Computed values

Crystal  Case  Method  Remark  Total-energy difference E − E(polar) [meV per 4-atom cell]
Janus monolayer of SnS-type PbSnS2 with the SnS half above and the PbS half below  in a form with the polar displacement turned along the zigzag axis, on the polar form's lattice  DFT-PBEsol  not checked against measurements  1.44
Janus monolayer of SnS-type Si2SeTe with the SiSe half above and the SiTe half below  in a form with no polar shift, on its own relaxed lattice  DFT (r2SCAN)  not checked against measurements; the gap closes away from the polar form, so it's sensitive to the k-mesh  200.88
ML GeS (structure type: SnS)  at -2% strain along the armchair axis with the other axis held, in a form that is relaxed from a start with the two planes slid opposite ways, and the metals close together between the chalcogens, on the polar form's lattice  DFT-PBEsol  not checked against measurements  124.85
an SnS-type monolayer of SnSiSe2 (Si and Se above, Sn and Se below)  in a form with no polar shift, on its own relaxed lattice  DFT (LDA)  not checked against measurements  80.15